| Crystal | Symmetry | System | Functional | Surface energy γ [J m-2] |
|---|---|---|---|---|
| orthorhombic PtSiSb | Pbca, no. 61 | (0 0 1) surface plane | DFT (r2SCAN) | 1.0 |
| La3Pd3Al | Cmcm | (170) surface | DFT (r2SCAN) | 1.0 |
| trigonal K3Bi2I6Br3 | P-3m1, no. 164 | (0001) surface plane | r²SCAN+rVV10 | 0.1 |
| triclinic NaAg23S8F8 | P1, no. 1 | (1 1 0) surface plane | DFT (r2SCAN) | 0.3 |
| rhombohedral BaIr | R-3m, no. 166 | (0001) surface plane | r²SCAN+rVV10 | 0.3 |
| tetragonal Y2NiAl4Ge2 | I4/mmm, no. 139 | (1 1 4) surface plane, without spin polarization | DFT (r2SCAN) | 1.2 |
| Zr6Mn7 | C2/m | (001) surface | DFT (r2SCAN) | 1.9 |
| hexagonal YCuGe | P63/mmc, no. 194 | (0001) surface plane | DFT (r2SCAN) | 1.6 |
| monoclinic Sc2Se2S | C2/m, no. 12 | (1 0 -1) surface plane | DFT (r2SCAN) | 0.5 |
| hexagonal HoOs2 | P63/mmc, no. 194 | (11-22) surface plane | DFT (r2SCAN) | 2.4 |
| Na2AgIn2 | R-3m | (0001) surface | DFT (r2SCAN) | 0.2 |
| orthorhombic TiCoPt | Cmcm, no. 63 | (1 5 1) surface plane | DFT (r2SCAN) | 2.2 |